r2SCAN gives MgPd$_{6}$Zr [P4/mmm] a plasma frequency of 3.98 eV, a rms Fermi velocity of 3.79 ×10⁵ m/s, a resistivity times mean free path of 13.9 ×10⁻¹⁶ Ω m², a lowest plasma frequency of 3.90 eV, a highest plasma frequency of 4.02 eV and a resistivity times mean free path along best axis of 13.2 ×10⁻¹⁶ Ω m².